First-principles data

With r2SCAN, we obtain for an In atom (bonded to 5 O at 2.05 to 2.22 Å) in non-crystalline InGaZnO4 formed by cooling at 3 kelvin per picosecond (non-defective cell, melt-quench realization 5) (remark: such values missed their lab check, which had only other elements; a learned potential made the glass) a ¹¹⁵In quadrupole coupling C_Q (eQV_zz/h) of 411 MHz and an electric-field-gradient (EFG) asymmetry η of 0.34.